First-principles data

1. diamond cubic Si (Fd-3m), Au on Si's site next to N on Si's site, charge 0, spin 1, about C3v symmetry, nucleus: Au with 3 Si at 2.41 Å, part of the defect and with the most spin: PBEsol on HSE06 geometries (remark: the ground state is unsure) spin density integrated over the atom's Voronoi cell 0.331 electrons
2. 4H-silicon carbide, H interstitial, 4H polytype, charge 0, spin 1/2, about C3v symmetry, nucleus: C with 4 Si at 1.88 to 1.89 Å, 2.31 Å from the atom with the most spin, mean of 3 alike: r2SCAN on HSE06 geometries (remark: this charge is never the stable one) spin density integrated over the atom's Voronoi cell 0.038 electrons